Formula	Case	Theory	Remark	BE(Zn 2p3/2) relative to E_vac of the surface prior to adsorption (single-line experimental calibration) [eV]
bare amorphous InGaZnO4	surface Zn atom (bonded to 2 O, and to Ru of the adsorbate; 0.9 Å below the adsorbate-free surface's top heavy atom) beside intact adsorbed Ru(EtCp)2, coverage 0.86 per nm²	PBEsol ΔSCF on r2SCAN+rVV10 geometries	its lab check passed, but had no case like this; one small patch, and a learned potential made the glass; its calibration, in a metal, may not carry over; a bond of the surface opens	1027.46
hydroxyl-covered wurtzite-type ZnO(0001) bearing 5.6 bridge-bonded OH groups per square nanometer	surface Zn atom (bonded to 3 O, and to Cl of the adsorbate; 1.4 Å below the adsorbate-free surface's top heavy atom; one of 3 alike) beside reacted BCl3 (split into BCl (on O) and 2 × Cl (on Zn)), areal coverage of 0.92 per square nanometer	PBEsol ΔSCF on r2SCAN+rVV10 geometries	its lab check passed, but had no case like this; the slab has an unscreened polarization field; the slab's own field lowers the top's lines by roughly 0.2 eV against the substrate's; its calibration, in a metal, may not carry over; other products may be lower	1024.49